| Compound | Symmetry | System | Method | Remark | Defect formation enthalpy ΔH_f [eV] |
|---|---|---|---|---|---|
| GaS | - | neutral Ga antisite on the S site in a sheet, 36-atom cell, S-rich growth conditions | DFT-LDA | doubtful: it includes the strain energy of another functional's geometry | 4.97 |
| spinel N4Sn3 | - | neutral Sn vacancy (4-fold site), 28-atom cell, Sn-rich growth conditions | GGA-PBEsol | - | 8.06 |
| O3ScY | C2/m | neutral Y antisite on the Sc site, 30 atoms per supercell, pure elements as reference | MACE-MPA-0 (machine-learned potential) | - | 0.11 |
| CdI2-type PtSe2 | - | neutral Se vacancy, 27-atom cell, Se-rich growth conditions | PBE+D3(BJ) | - | 2.33 |
| C5Pb2Si3 | C2 | neutral interstitial Pb, 30 atoms per supercell, pure elements as reference | GGA-PBE | - | 9.00 |
| CGe7 | P3m1 | neutral Ge vacancy (site 5 of 7), 32-atom cell, Ge-rich growth conditions | MACE-MPA-0 (machine-learned potential) | - | 1.38 |
| Al3NiPd | P3m1 | neutral Al antisite on the Pd site, 30 atoms per supercell, pure elements as reference | MACE-MPA-0 (machine-learned potential) | - | 1.91 |
| AlIrRuTi | Cmm2 | neutral Ir antisite on the Ti site, biaxially strained by +3.6% in the (110) plane, supercell of 32 atoms, pure-element chemical potentials | GGA-PBE | doubtful: it includes the strain energy of another functional's geometry | 2.21 |
| ordered W0.5Mo0.5Se0.25Te1.75 | Pm | neutral W vacancy (next to 2 Se, 4 Te and 2 W), 24 atoms per supercell, pure elements as reference | vdW-DF-C09 | doubtful: it includes the strain energy of another functional's geometry | 1.99 |
| chalcopyrite AgInSe2 | - | neutral Ag vacancy, 32 atoms per supercell, pure elements as reference | r²SCAN+D3(BJ) | doubtful: it includes the strain energy of another functional's geometry | 1.07 |
| ordered GaSe0.75S0.25 | P3m1 | neutral S vacancy, 32 atoms per supercell, pure elements as reference | PBE+D3(BJ) | doubtful | 3.32 |
| Mg2O8Zr3 | P6_3mc | neutral O vacancy (next to 1 Mg and 3 Zr), 26 atoms per supercell, pure elements as reference | r²SCAN | - | 7.40 |
| CaCuP | P6_3/mmc | neutral P vacancy, 24 atoms per supercell, pure elements as reference | GGA-PBEsol | - | 3.87 |
| ordered InSe0.5S0.5 | Pmn2_1 | neutral S antisite on the Se site, 32 atoms per supercell, pure elements as reference | PET-OMat-S (machine-learned potential) | doubtful: it relaxed to a cell whose proportions differ from the given one's by over 8% | -0.05 |
| β-NNb2 | P-31m | neutral O interstitial defect, 27-atom cell, N-rich growth conditions | vdW-DF-cx | doubtful: it includes the strain energy of another functional's geometry | -1.64 |
| IrCu5Al6 | Pmmm | neutral Cu vacancy (next to 8 Al), 24-atom cell, from the pure elements | DFT-LDA | doubtful: it includes the strain energy of another functional's geometry | 0.33 |